Computed values

Q: What does LDA give for Sc6Bi2PS3 (space group C2/m)?
A: The average volume per atom is 19.6 Å^3/atom.

Q: What does r2SCAN give for CaMgAgGa (space group F-43m)?
A: The average volume per atom is 21.2 Å^3/atom.

Task: estimate the PET-OMAD-S (machine-learned potential) result for Ga2Sb (space group P63/mmc) (+1.2% uniaxial strain along [0001]).
Answer: average volume per atom 21.5 Å^3/atom

Task: estimate the HSE06 result for CdHg2ZnTe4 (space group P-4m2) (-1% biaxial strain in the (110) plane).
Answer: average volume per atom 33.4 Å^3/atom

Q: What does PBEsol give for V3CrMo (space group Cmcm)?
A: The average volume per atom is 13.0 Å^3/atom.

Task: estimate the PBEsol result for Ga2AsSb (space group P3m1) (remark: doubtful).
Answer: average volume per atom 25.6 Å^3/atom

Q: What does PBEsol give for Be2Zn3CdSe3STe2 (space group P1)?
A: The average volume per atom is 22.4 Å^3/atom.

Task: estimate the TPSS result for HfTaMo2 (space group P4/mmm).
Answer: average volume per atom 17.3 Å^3/atom

Q: What does WC give for MgYAlPb2 (space group P3m1)?
A: The average volume per atom is 26.8 Å^3/atom.

Q: What does r2SCAN give for La2Zn2AsP (space group C2/m)?
A: The average volume per atom is 21.7 Å^3/atom.

Task: estimate the PET-OMat-S (machine-learned potential) result for Y2Ir2In (space group Immm).
Answer: average volume per atom 21.7 Å^3/atom

Q: What does LDA give for LaYO3 (space group P2/m)?
A: The average volume per atom is 14.3 Å^3/atom.